DFT results

TiNiSi-type SnPtLa by r²SCAN -> rms displacement at 298 K (Sn, a) 0.096 Å, rms displacement at 298 K (Sn, b) 0.082 Å, rms displacement at 298 K (Sn, c) 0.084 Å
hexagonal Al4SiC4 by r²SCAN -> highest polar longitudinal frequency 913 cm-1
RbYTe2 (space group P63/mmc) by r2SCAN and r2SCAN+rVV10 -> electronic permittivity 5.80, ionic permittivity 5.31, refractive index 2.41, birefringence 0.330, reflectance below the gap 0.171, electronic polarisability 21.6 Å³ per formula unit
Co2LaAs2 (space group I4/mmm, no. 139) by r²SCAN -> percent change of axes for 1 percent of volume (a) 0.11, percent change of axes for 1 percent of volume (c) 0.78